triclinic RbFeSi2O6 (No. 1) by r2SCAN+U → ρ 3.02 g/cm³